Calculated properties

Al2Fe3O12Si3 [Cc]; HSE06; largest magnitude of the magnetisation integrated over one Fe-centred atomic sphere: 3.56 μB
AlLa5Pd2 [I4/mcm]; r²SCAN; Im ε_inter at ħω = 3 eV: 7.6; Im ε_inter at ħω = 5 eV: 5.9
Bi2Rb4Zn [R-3m]; r²SCAN+rVV10; closest Zn–Bi contact distance: 2.54 Å; closest Rb–Bi contact distance: 3.69 Å; closest Rb–Zn contact distance: 3.82 Å
F3FeI [P21/c]; r²SCAN+U; electron effective mass for density of states calculations: 14 m_e; effective conduction band density of states (300 K): 1.4e+21 cm^-3; CB1–CB2 separation within the CBM spin channel: 0.00 eV; hole mass: 2.4 m_e; hole DOS effective mass: 2.5 m_e; effective valence band density of states (300 K): 1e+20 cm^-3
HgI6Ta [C2/m]; r²SCAN+rVV10; volume per atom: 38.5 Å3/atom
Ge2LaPd2 [I4/mmm]; r²SCAN; CIELAB lightness: 71; colour parameter a*: -3; CIELAB b* (+ yellow, − blue): 7; metric chroma C*_ab: 8
benitoite-type CaKO9P3; r²SCAN; potassium electric field gradient (V_zz): 1.56 ×10²¹ V/m²; EFG asymmetry (K): 0.00; magnitude of e²qQ/h at the K site: 2.27 MHz; K NQR frequency ν_NQR (highest line): 1.14 MHz; calcium electric field gradient (V_zz): -0.38 ×10²¹ V/m²; EFG asymmetry (Ca): 0.00
Br12Cd5Zn [C2/m]; r²SCAN+rVV10 shifted to the HSE06 gap; photon energy at which the direct absorption coefficient reaches 1 μm⁻¹: 4.30 eV; computed absorption threshold measured from the band-gap energy: 0.20 eV; photon energy at which the direct absorption coefficient reaches 10 μm⁻¹: 4.97 eV; coefficient of direct absorption for 589 nm light: 0.00 per μm; ideal solar conversion efficiency of a 0.5 micron thick PV cell without phonon-assisted absorption: 0.0 %
Ag2AuF6 [P21/c]; r²SCAN; saturation magnetic polarisation J_s: 0.086 T; P(E_F): -100 %
C4H3KO4 [Pbcm]; r²SCAN+rVV10; potassium electric field gradient (V_zz): 1.46 ×10²¹ V/m²; EFG asymmetry (K): 0.00; magnitude of e²qQ/h at the K site: 2.13 MHz; K NQR frequency ν_NQR (highest line): 1.06 MHz
Na2PuSe3 [C2/m]; r²SCAN+rVV10; E_form: -1.54 eV per atom
Cu4SiSr [Cmmm]; r²SCAN; volume per atom: 15.7 Å3/atom
La3Rh4Si2 [C2/m]; r²SCAN; La 5d projected DOS at the Fermi level (states/eV per La atom): 0.52; La 4f projected DOS at the Fermi level (states/eV per La atom): 0.061; Rh 4d projected DOS at the Fermi level (states/eV per Rh atom): 0.33; Si 3p projected DOS at the Fermi level (states/eV per Si atom): 0.32
Ni2Pt [C2/m]; r²SCAN; magnetic moment: 0.69 μB per atom
AgCl6OsRb [P1]; r²SCAN+rVV10 shifted to the HSE06 gap; computed absorption threshold measured from the band-gap energy: 0.20 eV; photon energy at which the direct absorption coefficient reaches 10 μm⁻¹: 2.47 eV; coefficient of direct absorption for 589 nm light: 1.1 per μm; ideal solar conversion efficiency of a 0.5 micron thick PV cell without phonon-assisted absorption: 26.2 %
Al2InLa5 [I4/mcm]; r²SCAN; mean Bader charge on lanthanum atoms: 0.98 e; mean Bader charge on indium atoms: -1.91 e; mean Bader charge on aluminum atoms: -1.49 e